We ran r2SCAN on a neutral Cu vacancy (next to 1 Au, 1 Cu and 6 Sn) in AuCuSn2 in P-3m1 (36-atom cell, from the pure elements) and found that its formation energy is 0.3 eV. We ran rVV10 on neutral V_{O} (next to 1 Cd, 1 Mg and 2 Sn) in ordered Mg0.5Cd0.5Sn2O3 in Cm (pure-element reservoirs, 36-atom supercell) and found that its formation energy is 3.9 eV. We ran SOGGA on neutral V_{Te} (site 3 of 5) in ordered InSbSe0.5Te2.5 in Cm (pure-element reservoirs, 30-atom supercell) (remark: doubtful: it includes the strain energy of another functional's geometry) and found that its formation energy is 1.5 eV. We ran PET-OMat-S (machine-learned potential) on neutral V_{Ag} (site 1 of 4) in BiIn2Ag9 in P4/mmm (pure-element reservoirs, 24-atom supercell) and found that its formation energy is 0.4 eV. We ran r²SCAN+rVV10 on neutral V_{Co} in Co2Sc5As in Fmmm (pure-element reservoirs, 32-atom supercell) and found that its formation energy is 0.8 eV. We ran HSE06 on neutral V_{Cd} (site 3 of 3) in Cd3Pb4S7 in Cm (pure-element reservoirs, 42-atom supercell) (remark: doubtful: it includes the strain energy of another functional's geometry) and found that its formation energy is 2.9 eV. When neutral H_{i} in Ru2MnAs in P4/mmm (pure-element reservoirs, 32-atom supercell) is calculated with BEEF-vdW (remark: doubtful: it includes the strain energy of another functional's geometry), the formation energy is 0.9 eV. We ran HSE06 on neutral V_{S} (site 2 of 3) in Sc8P3S4 in C2/m (pure-element reservoirs, 30-atom supercell) (remark: doubtful: it includes the strain energy of another functional's geometry) and found that its formation energy is 5.1 eV. When neutral V_{Ni} (next to 8 Mn and 4 Ni) in Ni6PtMn5 in Pmmm (pure-element reservoirs, 24-atom supercell) is calculated with r2SCAN (remark: doubtful: it relaxed to a cell whose proportions differ from the given one's by over 8%), the formation energy is 1.8 eV. When neutral Cu_{Co} in Cu4Ni3Co in P-4m2 (pure-element reservoirs, 32-atom supercell) is calculated with r2SCAN, the formation energy is -0.2 eV. We ran PBEsol on a neutral Pt vacancy (6-fold site) in SrPt4B in P6/mmm (36-atom cell, from the pure elements) and found that its formation energy is 0.8 eV. When neutral O_{i} in PtFeHf4 in P4/mcc (pure-element reservoirs, 24-atom supercell) is calculated with vdW-DF2 (remark: doubtful: it includes the strain energy of another functional's geometry), the formation energy is -4.4 eV. We ran HSE06 on neutral V_{Al} (7-fold site) in Al3Cu2Sr in Cmcm (pure-element reservoirs, 24-atom supercell) (remark: doubtful: it includes the strain energy of another functional's geometry) and found that its formation energy is 1.8 eV. When neutral V_{Zn} (site 3 of 3) in ordered LaZn2Sn0.5Ge1.5 in P-4m2 (pure-element reservoirs, 30-atom supercell) is calculated with PBEsol, the formation energy is -0.5 eV. When neutral B_{i} in Ti6NO in P-31c (pure-element reservoirs, 64-atom supercell) is calculated with r2SCAN, the formation energy is -0.7 eV. We ran PBEsol on neutral N_{i} in Al4TaTi in Cmcm (pure-element reservoirs, 36-atom supercell) and found that its formation energy is -0.9 eV. When neutral V_{Sn} (next to 2 Ag, 1 Au and 3 Pd) in Sn4AgAuPd2 in P2/m (pure-element reservoirs, 32-atom supercell) is calculated with PET-MAD-S 1.6 (machine-learned potential), the formation energy is 1.4 eV. We ran r2SCAN on a neutral S-on-Se antisite (site 1 of 4) in Cd6SSe4Te in Cm (36-atom cell, from the pure elements) and found that its formation energy is -0.1 eV. When neutral Pb_{Te} (site 1 of 2) in CdPb3SeTe3 in Pmmm (pure-element reservoirs, 32-atom supercell) is calculated with PBEsol (remark: doubtful), the formation energy is 1.7 eV. When a neutral In vacancy (site 3 of 3) in Mg4AgIn5 in P4/mmm (40-atom cell, from the pure elements) is calculated with PET-OMat-S (machine-learned potential) (remark: doubtful: it relaxed to a cell whose proportions differ from the given one's by over 8%), the formation energy is 0.7 eV. When neutral V_{B} (site 3 of 5) in LiB6C in Amm2 (pure-element reservoirs, 64-atom supercell) is calculated with r²SCAN+rVV10 (remark: doubtful: it includes the strain energy of another functional's geometry), the formation energy is 5.2 eV. We ran MACE-MPA-0 (machine-learned potential) on neutral Hg_{Zn} (site 1 of 5) in Zn5HgCdTe7 in R3m (pure-element reservoirs, 42-atom supercell) and found that its formation energy is 0.6 eV. When neutral V_{Te} (site 3 of 6) in ordered CdS0.125Se0.125Te0.75 in R3m (pure-element reservoirs, 48-atom supercell) is calculated with PBEsol, the formation energy is 2.4 eV. We ran HSE06 on neutral Pt_{Cu} in ZnCuPt2 in I4/mmm (pure-element reservoirs, 32-atom supercell) (remark: doubtful: it includes the strain energy of another functional's geometry) and found that its formation energy is 0.6 eV.